Simulation summary

Formula; Space group; Functional; Mean interband ε2 from 800 to 2500 nm
La2Rh4GaSn3; P-4m2; r²SCAN; 36